According to ωB97M-V//r2SCAN+rVV10, the ligand transfer F* + SiHCl(CH3)2 → Cl* + SiHF(CH3)2, which hands Cl to a top Mg atom (originally bonded to 5 F) on MgF2(110) (in-plane supercell area: 1.58 nm2) (remark: not checked against measurements) has a most strongly bound state energy found, relative to the isolated reactants of -1.32 eV.

At the BEEF-vdW on rescaled rev-vdW-DF2 geometries level, a substitutional Al impurity at a lattice site 4.6 Å beneath the (100) surface of W (remark: the same calculation in rev-vdW-DF2 missed its lab check on pure metals) shows an E_sub (Al replacing W, solid Al and W as references) of 0.48 eV.

According to RPBE on r2SCAN+rVV10 geometries, a short-circuited IrO2(100)/HfO2(001)/IrO2(100) capacitor with O-terminated electrodes and monoclinic P21/c HfO2 (8 cation planes thick, clamped to the polar phase's lattice, twofold axis a along the polar phase's long axis, rutile IrO2 strained to fit the film, abrupt single-domain model) (remark: the same calculation in HSE06 missed its lab check; the electrode is strained by up to 5.1%; an electrode reconstructed) has a conduction band offset from the electrode Fermi level, mean of both interfaces of 2.42 eV and an EF − E_VBM (mean of both interfaces) of 1.80 eV.

At the LC-ωPBE-D3(BJ)/SMD//B3LYP-D4 level, the aqueous oxidation of the Si-Si bond of SiH(OSiH3)(SiH3)-SiH3 (a cluster model of silicon's native oxide) by H2O2 with HCl (3 further explicit waters, etchant at 1 mol/L, its parts already together, an alternative to the lowest path found, multistep oxidation) (remark: this method missed its lab check) shows a Gibbs free energy of activation ΔG‡ at 25 °C for the greatest climb from the reactants or any previously reached minimum of 147.8 kJ mol⁻¹.

At the GGA-PBEsol level, an ordered alloy with Bi substituting for 1 of 8 As atoms in GaAs in F-43m (neutral Ga8As7Bi supercell, space group F-43m, (111)[11-2] shear, all other stress components relaxed) (remark: not checked against measurements; earlier instabilities weren't tested) shows a theoretical strength in shear τth (first local maximum of the Cauchy stress) of 3.99 GPa, an engineering shear strain at peak shear stress of 24.5 % and a solute-induced relative change in the ideal shear strength (ISS) of the host of -20.9 %.

At the r²SCAN level, an O atom (bonded to 2 Ga and 1 Zn; 2.77 Å from the defect) at an O vacancy holding two H (charge 0; as two H on metals; the missing O was bonded to 4 In; nearest metals In at 2.1 Å, In at 2.2 Å, In at 2.4 Å, In at 2.6 Å and In at 3.8 Å) in a-InGaZnO (In:Ga:Zn = 3:1:1) (remark: such values missed their lab check; a learned potential made the glass; the structure isn't a minimum in HSE06) shows a nuclear quadrupole coupling constant C_Q of ¹⁷O of 3.94 MHz and an asymmetry parameter η of the electric field gradient tensor of 0.56.

At the ωB97X-D3(BJ) level, the reactant complex of the gas-phase ligand exchange TiH3I + SiH4 → TiH4 + SiH3I (singlet) shows a Mayer bond order of the additional H–Si bond between the two reactants of 0.28 and a Hirshfeld charge of the first reactant fragment of -0.15 e.

At the HSE06 on r2SCAN geometries level, an O atom (bonded to 2 In and 1 Ga; 2.72 Å from the defect) at interstitial H (charge -1; as H on metal; nearest metals Ga at 1.6 Å, In at 2.1 Å, In at 2.6 Å, In at 3.2 Å and In at 3.5 Å) in a-InGaO (In:Ga = 2:1) (remark: such values missed their lab check; a learned potential made the glass; usually not the lowest form at this charge) shows a nuclear quadrupole coupling constant C_Q of ¹⁷O of 5.53 MHz.

At the rev-vdW-DF2//r2SCAN+rVV10 level, the reaction Hf* + 4 F* + Ga(NMe2)3(g) → Hf vacancy + HfF3(NMe2)(g) + GaF(NMe2)2(g) at a top Hf atom (originally bonded to 6 F) on HfF4(-111) (in-plane supercell area: 1.78 nm2) (remark: r2SCAN+rVV10 missed its lab check on which materials etch) shows an overall ΔE per removed atom of 2.71 eV.

At the RPBE//rev-vdW-DF2 level, NiCl2* dissociation to NiCl* and Cl* on the Ni/Si-terminated NiSi(111) surface at a preadsorbed H coverage of 2.6 nm⁻² (periodic surface cell of 1.16 square nanometres) (remark: this method puts whole depositions too far uphill; the layer rearranges into a higher form than its reference, and a lower one may exist; it may split as it lands) shows a reaction energy for separately adsorbed reactants and products of -0.30 eV.

At the r2SCAN+rVV10 level, the band of the Hf-O stretch of OH bonded to Hf (mixed with the Ti-O stretch of O bonded to C, Hf and Ti; Hf-O stretch of O bonded to Hf and Ti; 2 modes per cell) at the reacting site after the step Hf-O-H* + Ti(OMe)4 → Hf-O-Ti(OMe)3* + MeOH (earlier: HfCl4 binds at O-H and loses Cl as HCl, then H2O replaces the grafted group's Cl with OH, releasing HCl (three times)) on Q³ α-cristobalite SiO2(101) surface (4.9 SiOH nm⁻²) (slab model with a cell area of 1.6 nm²) (remark: such values missed their lab check in r2SCAN+rVV10; the product may have lower forms; less sure, as it couples to atoms that were held) shows an intensity-weighted ⟨ν̃_harm⟩ of 528 cm^-1 and a harmonic wavenumber ν̃ of the deuterated analogue (D instead of H) of 515 cm^-1.

According to r2SCAN+rVV10, an F atom (bonded to C, and to Ti of the surface) of intact adsorbed CF3 on bare C54-TiSi2(001) (coverage 0.64 per nm²) (remark: the thin slab distorts; the surface is metastable, as it has a lower form) has a bond length d(F-C) of 1.46 Å, a length of the F-Ti bond to the substrate of 2.24 Å and a vertical distance above the highest heavy atom of the adsorbate-free surface of 2.0 Å.

At the r2SCAN+rVV10 on rev-vdW-DF2 geometries level, an ordered monolayer of the aminosilane C8H21NSi (O-H* + R-SiMe2(NMe2) → O-SiMe2R* + HNMe2, R = butyl) on hydroxylated m-HfO2(-111) (terminal OH: 2.3 per nm², bridging OH: 2.3 per nm²) (1-molecule cell, 2.29 molecules/nm²) (remark: not checked against measurements) shows a grafting energy per molecule from the vapour onto the ungrafted surface (favourable when negative) of -1.27 eV.

According to ωB97M-V//r2SCAN+rVV10, HBr adsorbed on hydroxylated tetragonal SrTiO3(001), SrO-ended, with 3.3 OH that bridge two Sr and 3.3 lattice OH per nm² (coverage 0.83 per nm², intact) (remark: not checked against measurements; the real surface's reconstruction is left out; the surface is metastable, as it has a lower form; at best metastable, as a reacted form is lower in r2SCAN+rVV10) has an E_slab+ads − E_slab − E_ads,free of -0.38 eV.

At the rev-vdW-DF2 on r2SCAN+rVV10 geometries level, one NO molecule in amorphous As2Se3 network (remark: not checked against measurements; a learned potential made the glass; the search can miss sites where the gas takes an electron or reacts; in some cells a lower path may be missing, or what the saddle joins is unconfirmed, or the gas is partly an ion, which semilocal DFT favours, or the gas only turns or shifts at the saddle, or the barrier is only a lower bound for its path) shows an activation energy for permeation, from the gas phase to the top of the easiest path through the glass (median of 5 cells) of 0.38 eV and a median Ea for diffusion (highest transition state on the easiest route through the glass vs. the most stable site, n = 5 cells) of 0.76 eV.

At the GGA-PBEsol level, vacancy-compensated Pr-doped Pca2₁ Hf0.5Zr0.5O2, Pr on 6.25% of cation sites and vacancies on 1.56% of O sites (fully relaxed, one Hf15Zr15Pr2O63 special quasirandom structure (SQS), single-domain, x_1 along the long axis and x_3 along P, with P referenced to fluorite) (remark: not checked against measurements) shows an elastic stiffness C11 of 348 GPa, an elastic stiffness C22 of 357 GPa, an elastic stiffness C33 of 353 GPa, an elastic stiffness C23 of 121 GPa, an elastic stiffness C13 of 111 GPa and an elastic stiffness C12 of 139 GPa.

According to HSE06 on r2SCAN+rVV10 geometries, zincblende Al0.67Sc0.33N with 4.17% of the cations replaced by Hf and 4.17% of the anions by C (zero external stress, random alloy modelled by one Al30Sc16Hf2C2N46 SQS) (remark: not checked against measurements) has a valence band offset relative to the wurtzite phase (anion-aligned) of -0.29 eV and a CBO with respect to the wurtzite phase (anion-aligned, positive if higher than in wurtzite) of -0.57 eV.

According to GGA-PBEsol, adsorbed atomic Si on the (0001) surface of Ru in P63/mmc (unreconstructed, with the B step (close-packed, with a triangular microfacet), on the vicinal (01-19) surface with terraces 10.5 Å wide on average, between A and B steps in turn, one Si per 8.1 Å of step, with Si at the step, in an hcp hollow, bonded to 1 Ru of the step's edge and 2 Ru of the terrace) has a vertical distance above the unrelaxed step edge of 1.62 Å, an in-plane offset Δx from the unrelaxed step edge in the step-down direction of -1.53 Å and a shortest Si-Ru interatomic distance of 2.34 Å.

At the RPBE on rescaled r2SCAN geometries level, an isolated [10-10] wire in vacuum, 0.99 nm in diameter, of trigonal Cu2Al3 in P-3m1 (38 atoms per unit cell, composition Al22Cu16, T = 300 K, transport along the wire axis) (remark: not checked against measurements; run without spin, though it may be magnetic) shows a ballistic conductance Gb with EF shifted by -0.2 eV of 3.15 G₀, a ballistic conductance Gb with EF shifted by -0.1 eV of 3.79 G₀, a ballistic conductance Gb with EF shifted by +0.1 eV of 3.40 G₀ and a ballistic conductance Gb with EF shifted by +0.2 eV of 4.39 G₀.

At the r2SCAN ΔSCF on HSE06 geometries level, an N atom (bonded to 2 Si at 1.73 to 1.74 Å and 1 Ga at 1.88 Å; 0.0 Å from the defect's centre; 1.1 Å into the amorphous Si3N4 from the interface at the metal face (0001) of Al0.25Ga0.75N) at an N dangling bond (backed by two Si and one Ga) (charge -1; 1.1 Å into the amorphous Si3N4 from the interface at the metal face (0001) of Al0.25Ga0.75N) in a stack of Al0.25Ga0.75N capped with Si3N4 on its polar surfaces (remark: atoms' shifts narrowly missed their lab check; one small model of the interface; includes this model's interface dipole) shows a N 1s binding energy shift referenced to the average in the interior of defect-free Al0.25Ga0.75N of -1.48 eV.

At the HSE level, Co on Hf's site in HfSiO4 in I41/amd (charge -2, spin 3/2, about Cs symmetry, nucleus: Hf with 8 O at 2.04 to 2.33 Å, 3.5 Å from the atom with the most spin) shows a net spin within the atom's Voronoi cell of 0.001 electrons and a Nd↑ − Nd↓ in the atom's PAW sphere of 0.001 electrons.

At the r2SCAN+rVV10 level, the removal of one surface atom as SiF(g) on 4H-SiC(000-1), with one H on each top C atom, after adsorbing 2.0 HF per nm² (0.98 nm² cell) (remark: not checked against measurements; a rebuilt layer, which a real surface needn't reach; an upper bound; on the hexagonally stacked one of this polytype's two terraces) shows an energy required for removal at the least strongly held site found, any ligands being taken from the surface of 8.92 eV.

At the r²SCAN level, an In vacancy near the interface of amorphous HfO2 on amorphous In2O3 (3.0 Å into the amorphous In2O3 from interface 1) (remark: one site in one model; shallow levels aren't counted; includes a wider rearrangement of the stack; a broken-symmetry spin state) shows an energetically favored charge state with the Fermi level at the top of the valence band of amorphous In2O3 of 3 e and a stable charge state at the CBM of amorphous In2O3 of -1 e.

At the harmonic transition-state theory on rev-vdW-DF2 level, the reaction Rh(EtCp)(chd)* → Rh(cyclo[CH2CHCHCHCHCH])(EtCp)* + H* on Rh(211) (chd: 1,3-cyclohexadiene) (remark: this method missed its lab check on barriers; an adsorbate's ring lies on the surface, and has nearly left its metal; further bonds break past the saddle) shows a log₁₀ of the forward rate constant kf (s⁻¹) at 200 °C of 8.8, a log₁₀ of the forward rate constant kf (s⁻¹) at 300 °C of 9.6 and a log₁₀ of the forward rate constant kf (s⁻¹) at 400 °C of 10.2.

At the harmonic transition-state theory on rev-vdW-DF2 level, the reaction PtO(MeCp)* → PtO* + (MeCp)* on Pt(111) (remark: this method missed its lab check on barriers; an adsorbate's ring lies on the surface, and has nearly left its metal; the barrier may be far too high, as the path may not begin at the reactant's lowest pose) shows a log₁₀ of the forward rate constant kf (s⁻¹) at 200 °C of 6.4, a log₁₀ of the forward rate constant kf (s⁻¹) at 300 °C of 7.7 and a log₁₀ of the forward rate constant kf (s⁻¹) at 400 °C of 8.6.

According to DFT-LDA, polar orthorhombic (Pca21) HfO2 with Mg on 3.12% of the cation sites and W on 3.12% of the cation sites (stress-free, one quasi-random Hf30MgWO64 cell) (remark: not checked against measurements) has a tr(ε∞)/3 of 5.22.

At the r2SCAN ΔSCF on r2SCAN+rVV10 geometries level, a surface O atom (bonded to H and 2 Al, and to Cr of the adsorbate; donating 2 H bonds to O; 0.2 Å above the adsorbate-free surface's top heavy atom) beside the adsorbed product of the step Cr(CO)6 → Cr(CO)5* + CO on hydroxyl-covered (0001) face of alpha-Al2O3 bearing 15.3 bridged OH groups per square nanometre (0.73 nm⁻² coverage) (remark: its lab check passed, but had no case like this; the product may have lower forms) shows an O 1s binding energy (referenced to the vacuum level of the adsorbate-free surface, calibrated to one measured line) of 535.77 eV, an O 1s CLS relative to the substrate component of 1.53 eV, an initial-state term of ΔEB(O 1s) relative to the substrate line of 1.33 eV and a final-state term of ΔEB(O 1s) relative to the substrate peak of 0.20 eV.

At the HSE level, F on O's site next to Sc on Hf's site in HfZrO4 in Pc (an ordered alloy, in its lowest form at each charge) (remark: the supercell may bias an open shell's anisotropy; not checked against measurements) shows a ΔE^f (q = -1, EF = Ev, hydrostatic, ΔV/V0 = -1.5%) of 63 meV, a ΔE^f (q = -1, EF = Ev, hydrostatic, ΔV/V0 = +1.5%) of -56 meV, an E_form(ε_biax = +2%) − E_form(ε_biax = 0), (001) plane, q = -1, EF = EV of -59 meV, a change in defect formation energy at -1% strain under uniaxial stress along [100], charge state -1, Fermi level at the VBM of -29 meV and a change in defect formation energy at +1% strain under uniaxial stress along [100], charge state -1, Fermi level at the VBM of 26 meV.

According to r2SCAN+rVV10, the etch step *Ga + *NH2 + HF(g) + NH3(g) → *Ga-F + NH3(g) + NH3(g) (HF turning NH2 into NH3, with NH3 as the proton's relay) on (NH2 + H)/GaN(10-10) (1 NH2 per top Ga site, 1 H per top N site) (lateral cell size: 0.99 nm²) (remark: not checked against measurements; a barrierless path may exist; a higher saddle may lie on the way; the saddle covers only a later part of the step; the saddle covers only part of the step) has an activation energy Ea of the reverse reaction from an intermediate of 0.19 eV.

According to optB88-vdW//rev-vdW-DF2, the decomposition of Rh(CH2CHCH2)(CO)2* to Rh(CH2CHCH2)(CO)* + CO* on C2H5-covered Al/Rh-terminated RhAl(110) at 4.0 C2H5/nm² (periodic surface cell of 1.01 square nanometres) (remark: the same calculation in rev-vdW-DF2 missed its lab check on clean surfaces' barriers) has a transition-state level on the energy profile, with the gas-phase reactant as zero of -2.14 eV and a ΔETS relative to the clean surface (gas-phase reference for both) of 0.49 eV.

According to HSE, the C-C pair (C_{N}–C_{N}) in wurtzite AlN (charge +1, spin 1/2, about Cs symmetry, nucleus: Al with 3 N at 1.86 to 1.91 Å and 1 C at 2.16 Å, 2.16 Å from the atom with the most spin, mean of 2 alike) (remark: this charge is never the stable one) has an e²qQ/h of ²⁷Al of 8.18 MHz, a ηQ of 0.73, a net spin within the atom's Voronoi cell of 0.055 electrons, a net s-electron spin within the atom's projector augmented-wave sphere of 0.008 electrons, a p-orbital spin population in the atom's PAW sphere of 0.020 electrons and a Nd↑ − Nd↓ in the atom's PAW sphere of 0.006 electrons.

At the r²SCAN level, diffusion of the Mo self-interstitial along the coincidence interface of tetragonal MoSi2(110) with Ta-terminated WC-type TaN(0001) (4:9 supercell match, relative rotation 0.1°, with the strain (2.8% and 2.5%) applied to TaN) (remark: this method missed its lab check; an idealized interface; may depend on the cell's width; the defect's lowest form includes an antisite, and might come apart; a path might leave an antisite behind) shows a migration barrier along [-111] of 2.68 eV, an in-plane hopping barrier perpendicular to [-111] of 2.84 eV, a migration barrier along the easiest direction, referenced to bulk of 1.29 eV and a migration barrier in the easiest direction minus the bulk's, plus the segregation energy of -2.28 eV.